wurtzite GaN (P63mc), Fe on Ga's site next to Sn on Ga's site, charge 0, spin 2, about Cs symmetry, nucleus: Fe with 4 N at 2.00 to 2.10 Å, part of the defect and with the most spin by HSE (remark: transition-metal guests' couplings missed their lab check; the orbital term is left out, and may be large) → principal ⁵⁷Fe hyperfine value (smallest in size) -3.38 MHz, principal ⁵⁷Fe hyperfine value (middle in size) -14.3 MHz, principal ⁵⁷Fe hyperfine value (largest in size) -22.7 MHz, core-polarization part of the isotropic ⁵⁷Fe hyperfine coupling -29.5 MHz
monoclinic Ga<sub>2</sub>O<sub>3</sub>, Fe<sub>Ga</sub>–Mg<sub>Ga</sub> complex, charge +1, spin 3/2, on the Ga site with 6 O at a mean 2.00 Å and the Ga site with 6 O at a mean 2.00 Å, about C1 symmetry, nucleus: Fe with 6 O at 1.75 to 1.98 Å, part of the defect and with the most spin by HSE (remark: transition-metal guests' couplings missed their lab check; the ground state is unsure; the orbital term is left out, and may be large) → principal ⁵⁷Fe hyperfine value (smallest in size) -13.6 MHz, principal ⁵⁷Fe hyperfine value (middle in size) -14.6 MHz, principal ⁵⁷Fe hyperfine value (largest in size) -15.3 MHz, core-polarization part of the isotropic ⁵⁷Fe hyperfine coupling -32.5 MHz